1. portlandite slaked lime: r2SCAN frequency of the highest optical mode at Γ with LO–TO splitting 3816 cm^-1
2. CaO (quicklime): r²SCAN+D4 frequency of the highest optical mode at Γ with LO–TO splitting 570 cm^-1, long-wavelength LO phonon frequency ωLO 570 cm^-1 [measured: zone-centre LO phonon = 557 cm⁻¹ (NaCl type)]